1. Zn and Ti co-doped wurtzite AlN (16.7% and 16.7% of cation sites, respectively), (0001) layer biaxially strained by -3%, one Al<sub>32</sub>Zn<sub>8</sub>Ti<sub>8</sub>N<sub>48</sub> quasirandom cell, no configurational averaging: PBEsol (remark: the same calculation in r2SCAN+rVV10 missed its lab check) electromechanical coupling factor kt² 2.2 %
2. silicon-doped wurtzite AlN (12.5% of the cation sites) with 4.17% compensating cation vacancies, σ = 0, single SQS configuration, Al<sub>40</sub>Si<sub>6</sub>N<sub>48</sub>: LDA (remark: the same calculation in r2SCAN+rVV10 missed its lab check) electromechanical coupling factor kt² 8.3 %